Calculated properties

[HSE06 hybrid DFT] corundum (Al₂O₃), Ca-Cu pair (Ca_Al–Cuᵢ), charge -1, spin 1/2, about C3 symmetry, nucleus: O with 4 Al at 1.83 to 2.02 Å, 4.82 Å from the atom with the most spin, mean of 3 alike (remark: this charge is never the stable one): isotropic ¹⁷O hyperfine constant A_iso = -5.75 MHz, anisotropic ¹⁷O hyperfine coupling constant b (A∥ = a + 2b) = -0.30 MHz, nuclear quadrupole coupling constant of ¹⁷O = 2.13 MHz, asymmetry parameter η = 0.18, net spin within the atom's Voronoi cell = 0.002 electrons, N_s↑ − N_s↓ in the atom's PAW sphere = 0.001 electrons
[HSE06 hybrid DFT] HfO₂ in Pca2₁, Lu at the Hf position (LuHf), charge 0, spin 1/2, about C1 symmetry, nucleus: O with 3 Hf at 2.05 to 2.15 Å, 2.72 Å from the atom with the most spin (remark: a lower, rearranged state exists; the defect's images may have set the spin's place; the electron may be partly the host's own): isotropic ¹⁷O hyperfine constant A_iso = -4.83 MHz, anisotropic ¹⁷O hyperfine coupling constant b (A∥ = a + 2b) = -5.83 MHz, nuclear quadrupole coupling constant of ¹⁷O = 1.15 MHz, asymmetry parameter η = 0.63, net spin within the atom's Voronoi cell = 0.032 electrons, N_s↑ − N_s↓ in the atom's PAW sphere = 0.001 electrons
[r²SCAN on HSE06 geometries] monoclinic ZrO₂ in P2₁/c, Al-C pair (AlZr–CO), charge 0, spin 1/2, on the O site with 3 Zr at a mean 2.09 Å, about C1 symmetry, nucleus: O with 3 Zr at 2.03 to 2.17 Å, 2.98 Å from the atom with the most spin (remark: this charge is never the stable one; in a test radical the isotropic part was over 25% off the all-electron value): isotropic ¹⁷O hyperfine constant A_iso = -8.65 MHz, anisotropic ¹⁷O hyperfine coupling constant b (A∥ = a + 2b) = -2.79 MHz
[HSE06 hybrid DFT] HfZrO₄ in Pc, La-La pair (LaZr–LaZr), polar orthorhombic phase, Hf and Zr in alternate (001) planes, charge -1, spin 1/2, about C1 symmetry, nucleus: O with 1 O at 2.06 Å, 1 Hf at 2.08 Å, 1 Zr at 2.12 Å and 1 La at 2.30 Å, with the most spin (remark: this charge is never the stable one): isotropic ¹⁷O hyperfine constant A_iso = -61.8 MHz, anisotropic ¹⁷O hyperfine coupling constant b (A∥ = a + 2b) = -86.2 MHz, nuclear quadrupole coupling constant of ¹⁷O = -8.78 MHz, asymmetry parameter η = 0.42, net spin within the atom's Voronoi cell = 0.521 electrons, N_s↑ − N_s↓ in the atom's PAW sphere = 0.011 electrons
[PBEsol on HSE06 geometries] argutite (GeO₂), Ru at the Ge position (RuGe), charge +1, spin 3/2, about D2h symmetry, nucleus: O with 3 Ge at 1.88 to 1.91 Å, 3.92 Å from the atom with the most spin, mean of 8 alike (remark: not a gapped ground state in this method): isotropic ¹⁷O hyperfine constant A_iso = -0.58 MHz, anisotropic ¹⁷O hyperfine coupling constant b (A∥ = a + 2b) = -0.46 MHz, nuclear quadrupole coupling constant of ¹⁷O = 7.75 MHz, net spin within the atom's Voronoi cell = 0.006 electrons
[DD-PBE0 on HSE06 geometries] monoclinic Ga₂O₃, Be-F pair (BeGa–FO), charge +1, spin 1/2, on the Ga site with 4 O at a mean 1.84 Å and the O site with 3 Ga at a mean 1.91 Å, about C1 symmetry, nucleus: O with 1 Be at 1.74 Å and 2 Ga at 1.93 to 2.13 Å, with the most spin: isotropic ¹⁷O hyperfine constant A_iso = -68.2 MHz, anisotropic ¹⁷O hyperfine coupling constant b (A∥ = a + 2b) = -119 MHz, nuclear quadrupole coupling constant of ¹⁷O = -10.6 MHz, net spin within the atom's Voronoi cell = 0.767 electrons
[r²SCAN on HSE06 geometries] cubic Y2O3 in Ia-3, N on O's site next to a vacancy of O, charge 0, spin 1/2, about C1 symmetry, nucleus: O with 4 Y at 2.18 to 2.35 Å, 6.21 Å from the atom with the most spin (remark: in a test radical the isotropic part was over 25% off the all-electron value): isotropic ¹⁷O hyperfine constant A_iso = -10.2 MHz, anisotropic ¹⁷O hyperfine coupling constant b (A∥ = a + 2b) = -1.53 MHz
[HSE06 hybrid DFT] MgO, N-Ti pair (NO–TiMg), charge 0, spin 1/2, about C4v symmetry, nucleus: O with 5 Mg at 2.12 to 2.14 Å and 1 Ti at 2.20 Å, 2.2 Å from the atom with the most spin: isotropic ¹⁷O hyperfine constant A_iso = 0.10 MHz, anisotropic ¹⁷O hyperfine coupling constant b (A∥ = a + 2b) = -0.47 MHz, nuclear quadrupole coupling constant of ¹⁷O = -0.18 MHz, asymmetry parameter η = 0.00, net spin within the atom's Voronoi cell = -0.001 electrons, p-orbital spin population in the atom's PAW sphere = -0.004 electrons
[HSE06 hybrid DFT] alpha-quartz SiO2 in P3221, Mg on Si's site next to S on O's site, charge -1, spin 1/2, about C1 symmetry, nucleus: O with 2 Si at 1.61 Å, 3.04 Å from the atom with the most spin: isotropic ¹⁷O hyperfine constant A_iso = -4.23 MHz, anisotropic ¹⁷O hyperfine coupling constant b (A∥ = a + 2b) = -4.02 MHz, nuclear quadrupole coupling constant of ¹⁷O = -5.35 MHz, asymmetry parameter η = 0.23, net spin within the atom's Voronoi cell = 0.023 electrons, N_s↑ − N_s↓ in the atom's PAW sphere = 0.001 electrons
[HSE06 hybrid DFT] hafnon (HfSiO₄), Al-P pair (AlSi–PSi), charge +1, spin 1/2, about Cs symmetry, nucleus: O with 1 Si at 1.63 Å and 2 Hf at 2.11 to 2.31 Å, 2.77 Å from the atom with the most spin, mean of 2 alike: isotropic ¹⁷O hyperfine constant A_iso = -5.30 MHz, anisotropic ¹⁷O hyperfine coupling constant b (A∥ = a + 2b) = -5.80 MHz, nuclear quadrupole coupling constant of ¹⁷O = 2.95 MHz, asymmetry parameter η = 0.85, net spin within the atom's Voronoi cell = 0.031 electrons, N_s↑ − N_s↓ in the atom's PAW sphere = 0.001 electrons